First-principles data

alpha-silver gallate by PBEsol (remark: doubtful) -> orientationally averaged effective hole mass (harmonic average) 0.650 m_0
YLuBi2O8 in C2, 1 + 1 superlattice by r2SCAN -> orientationally averaged effective hole mass (harmonic average) 3.127 m_0
NaLiTa2O6 in R3, 2 + 2 superlattice by r2SCAN (remark: doubtful) -> orientationally averaged effective hole mass (harmonic average) 2.821 m_0
Sc3InSe3S3 in R3, 2 + 2 superlattice by PBEsol -> orientationally averaged effective hole mass (harmonic average) 0.469 m_0